DFT results

vdW-DF2 run on RuCp2 adsorbed on bare CoSi2(111), ending in a Si-Co-Si trilayer, coverage 0.91 per nm², intact (remark: not checked against measurements) finished: adsorption energy, defined as E(adsorbate/surface) − E(surface) − E(free adsorbate) = -0.53 eV
ωB97M-V//r2SCAN+rVV10 run on fully H-covered 4H-SiC(0001) with one adatom on each top Si site, reaction Si-H* + Hf(NMe2)4 → Si-NMe2* + HfH(NMe2)3 (Hf(NMe2)4 = tetrakis(dimethylamido)hafnium), 0.98 nm² cell (remark: r2SCAN+rVV10 missed its lab check on barriers; on the hexagonally stacked one of this polytype's two terraces) finished: E_TS − E_IS, with the adsorbed state as initial state (IS) = 1.98 eV, TS energy relative to separated reactants = 1.24 eV
harmonic transition-state theory on r2SCAN+rVV10//rev-vdW-DF2 run on surface reaction SiH3OC(CH3)(CHC(CH3)(O))_ads → acac_ads + SiH3_ads on Ni(111), acac: acetylacetonate (remark: the same calculation in rev-vdW-DF2 missed its lab check on barriers; the path may rise further; it probably has a faster way to split; only an estimate, as no saddle converged) finished: lg(k_rev/s⁻¹) at 300 °C, site-normalised, unit coverages = -7.9, base-10 logarithm of the reactive sticking coefficient at 300 °C = 0.0
HSE06-D3(BJ)//r2SCAN+rVV10 run on chlorinated (-111)-oriented slab of monoclinic HfO2 with 9.2 × 10¹⁴ chlorine atoms per cm², reaction Hf* + THF(g) → Hf(THF)* at a top Hf atom (originally bonded to 4 O and 3 Cl), 1.31 nm² cell (remark: not checked against measurements; includes the strain of a crowded layer; may include a rearrangement of the surface) finished: energy change on ligand uptake = -1.19 eV
DFT-r2SCAN run on quartz (SiO2) (P3_221), interstitial K, net spin 1 μB at charge 0 and 0 μB at charge -1, in a metastable form at charge -1 (remark: one charge is never the lowest (negative U); this method missed its lab check) finished: trap level E_t − E_v (-/0) = 6.21 eV, trap depth E_c − E_t (-/0) = 0.40 eV
HSE06-D3(BJ)//r2SCAN+rVV10 run on amorphous Si3N4 with 4.3 NH2 and 4.3 NH per nm², reaction N-H* + MoCp2H2 → N-MoH2(C5H5)* + CpH (MoCp2H2 = bis(cyclopentadienyl)dihydridomolybdenum), 1.16 nm² cell (remark: not checked against measurements; its edge-sharing tetrahedra may be unusually reactive; one patch of a glass that a learned potential made; the slab has a lower form) finished: ΔE, separated reactants → adsorbed products = 0.56 eV, overall energy change of reaction from isolated reactants to isolated products = 1.70 eV, E(separated products) − E(separated reactants), with the surface annealed = 1.21 eV, reaction energy for desorption of the gaseous product = 1.14 eV
rev-vdW-DF2//r2SCAN+rVV10 run on CoCp(CO)2 adsorbed on Ge(100)-(2×1), with one Cl on each dimer atom, coverage 0.78 per nm², intact (remark: not checked against measurements) finished: adsorption energy, defined as E(adsorbate/surface) − E(surface) − E(free adsorbate) = -0.42 eV
DFT-r2SCAN run on HfZrO4 (Pc), interstitial N, polar orthorhombic phase, Hf and Zr in alternate (001) planes, charge -1, on the O site with 2 Zr at 2.04 to 2.16 Å and 1 Hf at 2.13 Å (remark: such values missed their lab check, which had only other elements) finished: initial-state ΔBE(Zr 3d) vs. defect-free crystal (single atom at r = 2.0 Å from defect center) = -0.24 eV, initial-state ΔBE(Zr 3d) vs. defect-free crystal (single atom at r = 2.1 Å from defect center) = -0.18 eV
PBE0-D3(BJ)/SMD//B3LYP-D4 run on the aqueous cleavage of the In-O bond of In(OH)2(H2O)-OSn(OH)3 (a cluster model of an oxide of In, Ga, Zn or Sn, such as IGZO or ITO) by H2O2 (keeping its O-O bond), 3 further explicit waters, etchant at 1 mol/L, a path on which the metal first binds the new group (remark: this method missed its lab check; includes the metal's uptake of water; the metal may hold too few waters; forms with a further bridge, which can be much lower, were left out) finished: G(product complex) − G(separated reactants) at 25 °C = -42.3 kJ/mol
rev-vdW-DF2//r2SCAN+rVV10 run on bare molybdenum(110), reaction Ru(tmm)(CO)3 → Ru(tmm)(CO)2* + CO* (Ru(tmm)(CO)3 = tricarbonyl(trimethylenemethane)ruthenium) at a full inhibitor layer of acetic acid (bound by AcOH → C2H3O* + O* + ½ H2; 3.9 per nm²), 1.54 nm² cell (remark: not checked against measurements; from a constrained structure, not a true saddle) finished: TS energy relative to separated reactants = 0.80 eV, E_TS − E_IS, with the adsorbed state as initial state (IS) = 1.19 eV, increase in TS energy caused by the inhibitor, relative to the uninhibited surface, each at its best site = 5.55 eV
r2SCAN+rVV10//rev-vdW-DF2 run on CH3CH2CH3* decomposition to CH3CHCH3* + H* on the Si termination of C49-TiSi2(021) in the a < c < b cell setting (remark: the same calculation in rev-vdW-DF2 missed its lab check) finished: forward activation barrier from the adsorbed reactant = 1.40 eV, transition-state energy relative to the gas-phase reactant = 1.12 eV
DFT-r2SCAN run on amorphous In-Ga-Zn-O (In:Ga:Zn = 10:1:1), 16 O atoms (those within 4 Å of the defect) at an O vacancy holding one H (charge -1; as H on metal; the missing O was bonded to 3 In; nearest metals Ga at 1.6 Å, In at 2.1 Å, In at 2.1 Å, In at 2.2 Å and In at 3.9 Å) (remark: not checked against measurements; a learned potential made the glass; it may ionize in a larger cell; metals trap two of the electrons, and in HSE06 such forms are almost never as stable as charge +1; without the cell's charged background, about 0.2 eV higher per unit of positive charge) finished: average defect-induced change in the initial-state O 1s binding energy of the same atoms = 0.06 eV
rev-vdW-DF2//r2SCAN+rVV10 run on initially bare Ru(10-10), after adsorbing 4.4 O per nm², removal of one surface atom as RuO3(g), 0.92 nm² cell (remark: not checked against measurements; an upper bound; r2SCAN+rVV10's magnetism here may be an artefact) finished: E_removal (easiest site found, any ligands from the surface) = 8.66 eV
DD-r2SCAN run on indium gallium zinc oxide InGaZnO4 (P2/m), pair made of W on the In site and Li on the Zn site, with its cations ordered, in its lowest form at each charge (remark: not checked against measurements) finished: relaxation volume ΔV_rel of the 0 charge state = -4.8 Å^3
DFT-PBEsol run on wurtzite AlN with Zn on 8.33% of the cation sites and Zr on 8.33% of the cation sites, (0001) film at -2% biaxial strain, one quasi-random Al40Zn4Zr4N48 cell (remark: not checked against measurements) finished: static dielectric tensor component ε_11 = ε_22 at constant strain (3 ∥ c) = 9.17, static dielectric constant parallel to c at constant strain, ε_∥^S = 11.93
r2SCAN + Boltzmann transport with a constant mean free path run on rhodium zinc boride Rh8Zn5B4 (Cmmm), r2SCAN structure, axes c < a < b (remark: this method missed its lab check; so anisotropic that a polycrystal's value can lie far from the mean) finished: ordinary low-field Hall coefficient R_H for B ∥ a at 295 K (negative for electrons) = 3.31 ×10⁻¹⁰ m³/C, normal Hall coefficient at 295 K (low field along b, negative for n-type conduction) = 2.05 ×10⁻¹⁰ m³/C, weak-field ordinary Hall constant at 295 K for a c-axis field (positive if hole-like) = -0.233 ×10⁻¹⁰ m³/C, ordinary Hall effect (OHE) coefficient averaged over orientations at 295 K (weak field, negative for electrons) = 1.71 ×10⁻¹⁰ m³/C
HSE06 on r2SCAN geometries run on amorphous In-Ga-Zn oxide (In:Ga:Zn = 1:1:2), Zn atom (bonded to 5 O; 2.87 Å from the defect) at interstitial H (charge +1; as a hydroxyl; nearest metals Zn at 2.3 Å, Ga at 2.4 Å, Ga at 2.7 Å, Zn at 2.9 Å and Zn at 3.1 Å) (remark: such values missed their lab check; a learned potential made the glass; includes a lasting rearrangement of the glass) finished: ⁶⁷Zn quadrupolar coupling constant C_Q = 32.8 MHz
ωB97M-V//ωB97X-D3(BJ) run on gas-phase dissociation Ta(NtBu)(NEt2)2⁻ → Ta(NtBu)(NEt2)⁻ + NEt2 (remark: not checked against measurements) finished: reaction energy for dissociation at 0 K = 3.77 eV
ωB97M-V//r2SCAN+rVV10 run on bare monoclinic ZrO2(-111), reaction HfCl3* → HfCl2* + Cl* (further dissociation; following HfCl4 → HfCl3* + Cl*; the grafted Hf is bonded to two O of the surface), 1.33 nm² cell (remark: not checked against measurements) finished: E_a = 0.76 eV, activation energy of the reverse reaction = 0.16 eV
HSE06 on r2SCAN+rVV10 geometries run on Sc,Ta co-doped antipolar orthorhombic Pbca HfO2 with 3.12% Sc and 3.12% Ta on the cation sites, stress-free, one quasi-random Hf30ScTaO64 cell (remark: not checked against measurements) finished: E − E_Pca2_1 = -13.0 meV per formula unit
a mean-field microkinetic model on RPBE//rev-vdW-DF2 (worse than guessing on published processes) run on thermal ALD of TaSi2 on Si-terminated TaSi2(10-12) from Ta(CH3)3Cl2, then SiH3CH3, doses: 10 Pa for 2 s then 100 Pa for 10 s, with 5 s purges (remark: this model missed its lab check; the model has no sink for the precursor's carbon, so any that stays limits growth; saturation is unsure, as dense layers rebuild the surface; no growth of TaSi2, with solid SiC favoured; that may be false, as this functional puts deposition too far uphill) finished: net GPC (Si, 300 °C) = 0.00 atoms/nm², net GPC (Ta, 300 °C) = 0.00 atoms/nm², net GPC (Si, 400 °C) = 0.00 atoms/nm², net GPC (Ta, 400 °C) = 0.00 atoms/nm²
rev-vdW-DF2 with HSE06 band edges run on cubic BAs (F-43m), Be on B's site, with the pure elements as reservoirs (remark: not checked against measurements) finished: formation energy ΔE_f with the Fermi level at the center of the bandgap = -0.14 eV, energetically most favorable charge state, Fermi level halfway between VBM and CBM = -1 e
r2SCAN+rVV10 run on a 6-atom Ti cluster on bare Si(100), with buckled dimers (p(2×2)), lowest heaped or upright form (remark: an atom lies within the surface) finished: minimum intra-cluster Ti-Ti bond length = 2.49 Å, nearest-neighbour distance to surface Si = 2.47 Å, sum of the Bader charges of the cluster atoms = 5.06 e, m_s of the cluster (Hirshfeld, net) = 3.8 Bohr magnetons, adhesion energy relative to the free cluster frozen in its supported geometry (positive = bound) = 17.76 eV
DFT-r2SCAN run on Au_Ta in a-Ta50N32O18, mean over sites (remark: not checked against measurements; a learned potential made the glass) finished: E_sub with μ_Au and μ_Ta set to the bulk elements = 1.97 eV